{"formula": "monoclinic gallium oxide", "case": "Zn–Li defect pair (Zn_{Ga}–Li_{Ga}), most favourable atomic arrangement for each defect charge", "xc": "DD-r²SCAN", "remark": "not checked against measurements", "defect relaxation volume for q = 0 [Å3]": 7.9}
{"formula": "monoclinic hafnium oxide", "sg": "P21/c, No. 14", "case": "Ti–Ca defect pair (Ti_{Hf}–Ca_{Hf}), most favourable atomic arrangement for each defect charge", "xc": "DFT-HSE06", "remark": "the pair may not be bound; not checked against measurements", "V_rel (q = -3, EF = VBM) [Å3]": 8.9, "defect relaxation volume in charge state -3 at EF = E_CBM [Å3]": 8.8}
{"formula": "4H-SiC", "sg": "P63mc", "case": "Re on Si's site, in its lowest form at each charge", "xc": "DFT-HSE06", "remark": "not checked against measurements", "V_rel (q = -1, EF = VBM) [Å3]": 7.4, "defect relaxation volume in charge state -1 at EF = E_CBM [Å3]": 7.0, "slope of defect formation energy vs. (001) biaxial tensile strain, charge state -1, Fermi level at VBM [meV/%]": -167, "strain coefficient of the formation energy for uniaxial stress along [100], tension positive, charge state q = -1, EF = VBM [meV/%]": -66}
{"formula": "beta-silicon nitride", "case": "Mg–C defect pair (Mg_{Si}–C_{N}), most favourable atomic arrangement for each defect charge", "xc": "DD-r²SCAN", "remark": "not checked against measurements", "V_rel (q = -1, EF = VBM) [Å3]": 9.5, "defect relaxation volume in charge state -1 at EF = E_CBM [Å3]": 7.3, "slope of defect formation energy vs. (001) biaxial tensile strain, charge state -1, Fermi level at VBM [meV/%]": -384, "strain derivative of the defect formation energy for uniaxial stress along [100] (tensile strain positive), charge state -1, EF at the VBM, minimum over defect orientations [meV/%]": -152, "maximum strain derivative of the defect formation energy over orientations, uniaxial tension along [100], charge state -1, Fermi level at the VBM [meV/%]": -58}
{"formula": "wurtzite aluminum nitride", "case": "Zr–Si defect pair (Zr_{Al}–Si_{Al}), most favourable atomic arrangement for each defect charge", "xc": "DFT-r2SCAN", "remark": "the pair may not be bound; not checked against measurements", "V_rel (q = +2, EF = VBM) [Å3]": 5.9, "defect relaxation volume in charge state +2 at EF = E_CBM [Å3]": 19.4, "slope of defect formation energy vs. (001) biaxial tensile strain, charge state +2, Fermi level at VBM [meV/%]": 22, "strain derivative of the defect formation energy for uniaxial stress along [100] (tensile strain positive), charge state +2, EF at the VBM, minimum over defect orientations [meV/%]": -10, "maximum strain derivative of the defect formation energy over orientations, uniaxial tension along [100], charge state +2, Fermi level at the VBM [meV/%]": 17}
{"formula": "ordered Hf0.5Zr0.5O2", "sg": "Pc, No. 7", "case": "Sc–Sc defect pair (Sc_{Hf}–Sc_{Hf}), atomically ordered alloy, global-minimum geometry for each charge state q", "xc": "DFT-HSE06", "remark": "the pair may not be bound; not checked against measurements", "V_rel (q = -2, EF = VBM) [Å3]": 2.1, "defect relaxation volume in charge state -2 at EF = E_CBM [Å3]": -1.4, "slope of defect formation energy vs. (001) biaxial tensile strain, charge state -2, Fermi level at VBM [meV/%]": -14, "strain coefficient of the formation energy for uniaxial stress along [100], tension positive, charge state q = -2, EF = VBM [meV/%]": 41}
{"formula": "bixbyite indium oxide", "case": "Zn–Mg defect pair (Zn_{In}–Mg_{In}), most favourable atomic arrangement for each defect charge", "xc": "DFT-r2SCAN", "remark": "the pair may not be bound; not checked against measurements", "V_rel (q = -2, EF = VBM) [Å3]": -7.0, "defect relaxation volume in charge state -2 at EF = E_CBM [Å3]": -17.8, "biaxial strain coefficient of the defect formation energy ((001) plane, tensile positive), lowest value over all orientations, charge state -2, Fermi energy at the valence-band edge [meV/%]": 71, "maximum dE_f/dε over defect orientations for biaxial tensile strain in the (001) plane, q = -2, EF at the VBM [meV/%]": 75, "strain derivative of the defect formation energy for uniaxial stress along [110] (tensile strain positive), charge state -2, EF at the VBM, minimum over defect orientations [meV/%]": 20, "maximum strain derivative of the defect formation energy over orientations, uniaxial tension along [110], charge state -2, Fermi level at the VBM [meV/%]": 31}
{"formula": "wurtzite zinc oxide", "case": "Zn–N defect pair (Zn_{i}–N_{O}), most favourable atomic arrangement for each defect charge", "xc": "DFT-HSE06", "remark": "not checked against measurements", "V_rel (q = +1, EF = VBM) [Å3]": 13.6, "defect relaxation volume in charge state +1 at EF = E_CBM [Å3]": 16.2, "slope of defect formation energy vs. (001) biaxial tensile strain, charge state +1, Fermi level at VBM [meV/%]": -125, "strain derivative of the defect formation energy for uniaxial stress along [100] (tensile strain positive), charge state +1, EF at the VBM, minimum over defect orientations [meV/%]": -58, "maximum strain derivative of the defect formation energy over orientations, uniaxial tension along [100], charge state +1, Fermi level at the VBM [meV/%]": -18}
{"formula": "OsAl", "sg": "Pm-3m, No. 221", "case": "bromine trapped by the osmium vacancy, Br coordinated by 8 Al and 6 Os", "xc": "DFT-r2SCAN", "remark": "rough, from a coarse k-mesh", "defect relaxation volume [Å3]": 8.9}
{"formula": "BN", "sg": "F-43m", "case": "Si on B's site next to a vacancy of B, in its lowest form at each charge", "xc": "DD-r²SCAN", "remark": "not checked against measurements", "V_rel (q = -2, EF = VBM) [Å3]": 9.1, "defect relaxation volume in charge state -2 at EF = E_CBM [Å3]": 7.9, "biaxial strain coefficient of the defect formation energy ((001) plane, tensile positive), lowest value over all orientations, charge state -2, Fermi energy at the valence-band edge [meV/%]": -390, "maximum dE_f/dε over defect orientations for biaxial tensile strain in the (001) plane, q = -2, EF at the VBM [meV/%]": -315, "strain derivative of the defect formation energy for uniaxial stress along [110] (tensile strain positive), charge state -2, EF at the VBM, minimum over defect orientations [meV/%]": -218, "maximum strain derivative of the defect formation energy over orientations, uniaxial tension along [110], charge state -2, Fermi level at the VBM [meV/%]": -129}
{"formula": "rhenium (Re)", "sg": "P63/mmc, No. 194", "case": "diffusion of interstitial C, highest saddle point for diffusion in the (001) plane, C coordinated by 4 Re", "xc": "DFT-r2SCAN", "remark": "rough, from a coarse k-mesh", "defect relaxation volume [Å3]": 9.5}
{"formula": "alpha-quartz silica", "case": "Li–B defect pair (Li_{i}–B_{Si}), most favourable atomic arrangement for each defect charge", "xc": "DD-r²SCAN", "remark": "not checked against measurements", "V_rel (q = +1, EF = VBM) [Å3]": -0.6, "defect relaxation volume in charge state +1 at EF = E_CBM [Å3]": 20.1}
{"formula": "Si2N2O", "sg": "Cmc21", "case": "Bi on Si's site, in its lowest form at each charge", "xc": "DFT-r2SCAN", "remark": "a doubtful state; not checked against measurements", "V_rel (q = -1, EF = VBM) [Å3]": 19.6, "defect relaxation volume in charge state -1 at EF = E_CBM [Å3]": 9.0, "slope of defect formation energy vs. (001) biaxial tensile strain, charge state -1, Fermi level at VBM [meV/%]": -332, "strain coefficient of the formation energy for uniaxial stress along [100], tension positive, charge state q = -1, EF = VBM [meV/%]": -209}
{"formula": "wurtzite gallium nitride", "case": "Mn–Ca defect pair (Mn_{Ga}–Ca_{Ga}), most favourable atomic arrangement for each defect charge", "xc": "DD-r²SCAN", "remark": "not checked against measurements", "V_rel (q = -1, EF = VBM) [Å3]": 12.4, "defect relaxation volume in charge state -1 at EF = E_CBM [Å3]": 6.4, "slope of defect formation energy vs. (001) biaxial tensile strain, charge state -1, Fermi level at VBM [meV/%]": -303, "strain derivative of the defect formation energy for uniaxial stress along [100] (tensile strain positive), charge state -1, EF at the VBM, minimum over defect orientations [meV/%]": -111, "maximum strain derivative of the defect formation energy over orientations, uniaxial tension along [100], charge state -1, Fermi level at the VBM [meV/%]": -97}
{"formula": "monoclinic ZrO2", "sg": "P21/c", "case": "Nb on Zr's site next to Si on Zr's site, in its lowest form at each charge", "xc": "DFT-HSE06", "remark": "not checked against measurements", "defect relaxation volume for q = 0 [Å3]": -1.8}
{"formula": "hafnium silicate (HfSiO4)", "sg": "I41/amd, No. 141", "case": "P–B defect pair (P_{Si}–B_{Si}), most favourable atomic arrangement for each defect charge", "xc": "DFT-r2SCAN", "remark": "the pair may not be bound; not checked against measurements", "V_rel (q = -2, EF = VBM) [Å3]": -0.9, "defect relaxation volume in charge state -2 at EF = E_CBM [Å3]": -8.8, "slope of defect formation energy vs. (001) biaxial tensile strain, charge state -2, Fermi level at VBM [meV/%]": 54, "strain derivative of the defect formation energy for uniaxial stress along [100] (tensile strain positive), charge state -2, EF at the VBM, minimum over defect orientations [meV/%]": 22, "maximum strain derivative of the defect formation energy over orientations, uniaxial tension along [100], charge state -2, Fermi level at the VBM [meV/%]": 29}
{"formula": "bcc niobium", "case": "substitutional Rh atom (Rh_{Nb})", "xc": "DFT-r2SCAN", "remark": "the same calculation in PBEsol missed its lab check", "defect relaxation volume [Å3]": -5.6, "biaxial strain coefficient of the formation energy, (110) plane, tensile strain positive [meV/%]": 29, "strain coefficient of the formation energy for uniaxial stress along [100], tension positive [meV/%]": 19}
{"formula": "diamond cubic silicon", "case": "S–Ga defect pair (S_{Si}–Ga_{Si}), most favourable atomic arrangement for each defect charge", "xc": "DFT-r2SCAN", "V_rel (q = +1, EF = VBM) [Å3]": 2.6, "defect relaxation volume in charge state +1 at EF = E_CBM [Å3]": -0.2, "slope of defect formation energy vs. (001) biaxial tensile strain, charge state +1, Fermi level at VBM [meV/%]": -20, "strain derivative of the defect formation energy for uniaxial stress along [110] (tensile strain positive), charge state +1, EF at the VBM, minimum over defect orientations [meV/%]": -12, "maximum strain derivative of the defect formation energy over orientations, uniaxial tension along [110], charge state +1, Fermi level at the VBM [meV/%]": -7}
{"formula": "zinc-blende GaAs", "sg": "F-43m", "case": "interstitial Ni, in its lowest form at each charge", "xc": "DFT-HSE06", "defect relaxation volume for q = 0 [Å3]": 6.8, "slope of the defect formation energy versus biaxial strain in the (001) plane (tensile positive) for charge state 0 [meV/%]": -35, "strain sensitivity of the defect formation energy under [110] uniaxial tensile stress, signed minimum over orientations (q = 0) [meV/%]": -26, "strain sensitivity of the defect formation energy under [110] uniaxial tensile stress, signed maximum over orientations (q = 0) [meV/%]": -9}
{"formula": "vanadium disilicide (VSi2)", "sg": "P6222, No. 180", "case": "fluorine trapped by the silicon vacancy, F coordinated by 2 V and 4 Si", "xc": "DFT-r2SCAN", "remark": "rough, from a coarse k-mesh", "defect relaxation volume [Å3]": 1.8}
{"formula": "vanadium aluminum carbide (V2AlC)", "sg": "P63/mmc, No. 194", "case": "chlorine trapped by the carbon vacancy, Cl coordinated by 6 V", "xc": "DFT-r2SCAN", "remark": "rough, from a coarse k-mesh", "defect relaxation volume [Å3]": 8.7}
{"formula": "cubic scandium oxide", "case": "Ge at an interstitial site (Ge_{i}), minimum-energy geometry along the jump path", "xc": "DFT-PBEsol", "remark": "not checked against measurements", "V_rel (q = +4, EF = VBM) [Å3]": 12.9, "defect relaxation volume in charge state +4 at EF = E_CBM [Å3]": 16.8}
{"formula": "corundum (alumina)", "case": "Zr–F defect pair (Zr_{Al}–F_{O}), most favourable atomic arrangement for each defect charge", "xc": "DFT-HSE06", "remark": "not checked against measurements", "V_rel (q = +1, EF = VBM) [Å3]": 13.4, "defect relaxation volume in charge state +1 at EF = E_CBM [Å3]": 21.6}
{"formula": "alpha-calcium fluoride", "case": "vacancy–Y defect pair (V_{Ca}–Y_{Ca}), most favourable atomic arrangement for each defect charge", "xc": "DD-r²SCAN", "remark": "not checked against measurements", "V_rel (q = -1, EF = VBM) [Å3]": 10.7, "defect relaxation volume in charge state -1 at EF = E_CBM [Å3]": -0.6, "biaxial strain coefficient of the defect formation energy ((001) plane, tensile positive), lowest value over all orientations, charge state -1, Fermi energy at the valence-band edge [meV/%]": -95, "maximum dE_f/dε over defect orientations for biaxial tensile strain in the (001) plane, q = -1, EF at the VBM [meV/%]": -89, "strain derivative of the defect formation energy for uniaxial stress along [110] (tensile strain positive), charge state -1, EF at the VBM, minimum over defect orientations [meV/%]": -30, "maximum strain derivative of the defect formation energy over orientations, uniaxial tension along [110], charge state -1, Fermi level at the VBM [meV/%]": -23}
{"formula": "cuprite cuprous oxide", "case": "Ni at an interstitial site (Ni_{i}), minimum-energy geometry along the jump path", "xc": "DFT-r2SCAN", "remark": "a rival form or path lies close; not checked against measurements", "defect relaxation volume for q = 0 [Å3]": 2.3}
{"formula": "MgO", "sg": "Fm-3m", "case": "interstitial Pd, in the lowest form on its migration path", "xc": "DFT-PBEsol", "remark": "not checked against measurements", "defect relaxation volume for q = 0 [Å3]": 32.7}
{"formula": "rutile GeO2", "sg": "P42/mnm", "case": "Al on Ge's site next to Si on Ge's site, in its lowest form at each charge", "xc": "DD-r²SCAN", "remark": "not checked against measurements", "defect relaxation volume for q = 0 [Å3]": -3.4}
{"formula": "gallium antimonide-I", "case": "Te–Si defect pair (Te_{Sb}–Si_{Sb}), most favourable atomic arrangement for each defect charge", "xc": "DD-r²SCAN", "remark": "not checked against measurements", "defect relaxation volume for q = 0 [Å3]": -11.4, "slope of the defect formation energy versus biaxial strain in the (001) plane (tensile positive) for charge state 0 [meV/%]": 45, "strain sensitivity of the defect formation energy under [110] uniaxial tensile stress, signed minimum over orientations (q = 0) [meV/%]": 21, "strain sensitivity of the defect formation energy under [110] uniaxial tensile stress, signed maximum over orientations (q = 0) [meV/%]": 23}
{"formula": "carbon (C)", "sg": "Fd-3m, No. 227", "case": "Be–Al defect pair (Be_{C}–Al_{C}), most favourable atomic arrangement for each defect charge", "xc": "DFT-r2SCAN", "defect relaxation volume for q = 0 [Å3]": 9.7, "biaxial strain coefficient of the defect formation energy ((001) plane, tensile positive), lowest value over all orientations, charge state 0 [meV/%]": -530, "upper bound over defect orientations of the formation energy change per unit tensile biaxial strain in the (001) plane, defect charge 0 [meV/%]": -463, "strain sensitivity of the defect formation energy under [110] uniaxial tensile stress, signed minimum over orientations (q = 0) [meV/%]": -380, "strain sensitivity of the defect formation energy under [110] uniaxial tensile stress, signed maximum over orientations (q = 0) [meV/%]": -143}
{"formula": "zinc blende gallium phosphide", "sg": "F-43m, No. 216", "case": "Pd atom occupying a Ga lattice site (Pd_{Ga}), most favourable atomic arrangement for each defect charge", "xc": "DFT-HSE06", "remark": "the spin is unsure; not checked against measurements", "defect relaxation volume for q = 0 [Å3]": -0.7, "slope of the defect formation energy versus biaxial strain in the (001) plane (tensile positive) for charge state 0 [meV/%]": 4, "formation energy change per unit tensile strain under [110] uniaxial stress, defect charge 0 [meV/%]": 2}
{"formula": "CoSi", "sg": "P213", "case": "Cl trapped at a vacancy of Si, Cl next to 7 Co and 3 Si", "xc": "DFT-r2SCAN", "remark": "rough, from a coarse k-mesh", "defect relaxation volume [Å3]": 6.6}
{"formula": "alpha-iron", "case": "substitutional Ge atom (Ge_{Fe})", "xc": "DFT-PBEsol", "remark": "the same calculation in RPBE missed its lab check", "defect relaxation volume [Å3]": 2.1, "biaxial strain coefficient of the formation energy, (110) plane, tensile strain positive [meV/%]": -37, "strain coefficient of the formation energy for uniaxial stress along [100], tension positive [meV/%]": -9}